Simulation summary

1. NaInGeSiAs4 (I-4): r2SCAN+rVV10 calculated density 4.47 g/cm³, decomposition energy (negative if stable) 115 meV atom⁻¹, cohesive energy E_c 3.27 eV per atom
2. ZnSb2O6 (P42/mnm, No. 136), temperature: 300: Boltzmann equation in PET-MAD, on a structure that the potential relaxed and DFT didn't κ_C/(κ_P + κ_C) at 300 K (phonon BTE, ML potential) 2.10 %, fraction of the scattering of heat-carrying phonons arising from four-phonon (4ph) processes at 300 K in a Boltzmann transport calculation with a machine learning interatomic potential (MLIP) 6.9 %, MFP below which phonons contribute 50% of κ_lat at 300 K (ML potential, BTE) 52.7 nm, lattice thermal conductivity along the a axis at 300 K from the Boltzmann transport equation with a machine learning interatomic potential 17.95 W/mK, lattice contribution to the thermal conductivity along b at 300 K (Boltzmann transport, ML interatomic potential) 17.95 W/mK, lattice thermal conductivity along the c axis at 300 K (BTE, MLIP) 17.60 W/mK
3. Co6Al5Si (Cmmm, No. 65): r2SCAN shear modulus 129 GPa, Young's modulus E 316 GPa
4. La2Zn6Sn3 (P-62m, No. 189): r2SCAN calculated E_g 0.00 eV
5. Cu2TiTe3 (C222, No. 21): r2SCAN+rVV10 magnetization M 0.00 μ_B/atom
6. HfPt2Be8 (R3m, No. 160): PBEsol formation energy from the elements -0.39 eV per atom
7. RaPbSi (Pmn21, No. 31): r2SCAN shear modulus 13 GPa, Young's modulus E 34 GPa
8. MgPdO3 (R-3, No. 148): r2SCAN+rVV10 cell volume per atom 10.4 Å3/atom
9. BaZnSiS4 (Ama2): TASK calculated difference between the minimum direct gap and the fundamental gap with the TASK functional 0.00 eV
10. NaFeNb2O6 (P42/nmc, No. 137), wavelength: 633, thickness: 10: r2SCAN, for the best-conducting or the mean polarisation lowest plasmon energy ħω_p (highest-conductivity or averaged polarization) 1.59 eV
11. Dy3ZrNi4B16 (I-4m2), (111) surface, no spin: r2SCAN surface energy σ 1.94 J/m²
12. HfGeAs (P4/nmm): r2SCAN ρ(300 K) 20.1 uOhm cm
13. Mn3CrO4 (Cmmm, No. 65): r2SCAN+U bulk modulus K 148 GPa
14. As2Te2S (R-3m, No. 166): a fit to the RPA's screening (on r2SCAN's bands) screening wavenumber 1.22 Å⁻¹
15. α-Zr5Si4: r2SCAN calculated density 5.67 g/cm³, decomposition energy (negative if stable) 0 meV atom⁻¹, cohesive energy E_c 6.19 eV per atom, density of states at the Fermi level 0.52 per eV per atom; vs experimental value: density = 5.682 g/cm³ (X-ray)
16. PbTi3O7(010) slab (P21/m, No. 11): r2SCAN surface energy σ 0.77 J/m²